First-principles data

r²SCAN run on a-In-Zn-O (cation ratio In:Zn = 2:1), In atom (bonded to 6 O; 3.19 Å from the defect) at interstitial H (charge -1; as H on metal; nearest metals Zn at 1.7 Å, In at 1.9 Å, In at 2.7 Å, In at 3.1 Å and In at 3.2 Å) (remark: not checked against measurements; a learned potential made the glass; usually not the lowest form at this charge; without the cell's charged background, about 0.2 eV higher per unit of positive charge; with the core hole its sign may differ) finished: initial-state In 1s core-level shift (CLS) from the mean In binding energy in the defect-free film = -0.01 eV, defect-induced initial-state shift in the In 1s binding energy of the same atom = 0.39 eV
rev-vdW-DF2 run on α-cristobalite SiO2(101) with 4.9 single silanols per nm², band of the bend of CH bonded to two C and Mg (mixed with the C-C stretch of CH bonded to two C and Mg; the highest in wavenumber of 4 such; 2 modes per cell) at the reacting site after the step O-SiMe3* + MgCp2 → O-Mg(C5H5)* + Si(C5H5)Me3 (earlier: SiMe3(NMe2) binds at O-H and loses NMe2 as HNMe2), 1.6 nm² cell (remark: such values missed their lab check in r2SCAN+rVV10; the product may have lower forms) finished: intensity-weighted band centre (harmonic) = 1044 cm⁻¹
r²SCAN run on Ti_i in CDO (SiCOH), CH3/Si = 2/3, total charge +1, sample mean over the set of cells (remark: the glass is a bond-switching model) finished: q_Bader(Ti) at the starting point of migration = 1.80 e, total spin magnetic moment at the initial NEB endpoint = 1 Bohr magnetons, first-neighbor distance of Ti at the starting point of the migration path = 1.77 angstrom, distortion energy of the amorphous matrix in the initial state of migration = 6.91 eV
rev-vdW-DF2 run on p(2×2)-O on Ru(0001) at a quarter monolayer in hcp hollows, band of the torsion of CH3 bonded to N (4 modes per cell) at the reacting site after the step Ti(NMe2)4 → Ti(NMe2)3* + NMe2*, 1.0 nm² supercell (remark: such values missed their lab check in r2SCAN+rVV10; the product may have lower forms) finished: intensity-weighted band centre (harmonic) = 343 cm⁻¹